{"compound": "BiTaF8", "space_group": "P21/m", "system": "holes", "method": "HSE06 + spin-orbit coupling", "remark": "The holes are so heavy that they may hop rather than move in bands, which the calculation assumes", "thermoelectric power at 600 K and a carrier density of 1e+18 cm⁻³ [μV/K]": 792, "thermoelectric power at 600 K and a carrier density of 1e+19 cm⁻³ [μV/K]": 593, "thermoelectric power at 600 K and a carrier density of 1e+20 cm⁻³ [μV/K]": 395, "thermoelectric power at 600 K and a carrier density of 1e+21 cm⁻³ [μV/K]": 200}
{"compound": "CaMg3O4", "space_group": "Pmmm", "system": "electrons", "method": "HSE06 + spin-orbit coupling", "thermoelectric power at 600 K and a carrier density of 1e+18 cm⁻³ [μV/K]": -449, "thermoelectric power at 600 K and a carrier density of 1e+19 cm⁻³ [μV/K]": -256, "thermoelectric power at 600 K and a carrier density of 1e+20 cm⁻³ [μV/K]": -95}
{"compound": "NaCl-type NaH", "system": "holes", "method": "HSE06 + spin-orbit coupling", "thermoelectric power at 600 K and a carrier density of 1e+18 cm⁻³ [μV/K]": 828, "thermoelectric power at 600 K and a carrier density of 1e+19 cm⁻³ [μV/K]": 630, "thermoelectric power at 600 K and a carrier density of 1e+20 cm⁻³ [μV/K]": 432, "thermoelectric power at 600 K and a carrier density of 1e+21 cm⁻³ [μV/K]": 238}
{"compound": "Ba2ZnAs2", "space_group": "Ibam", "system": "electrons", "method": "HSE06 + spin-orbit coupling", "thermoelectric power at 600 K and a carrier density of 1e+18 cm⁻³ [μV/K]": -548, "thermoelectric power at 600 K and a carrier density of 1e+19 cm⁻³ [μV/K]": -354, "thermoelectric power at 600 K and a carrier density of 1e+20 cm⁻³ [μV/K]": -190, "thermoelectric power at 600 K and a carrier density of 1e+21 cm⁻³ [μV/K]": -98}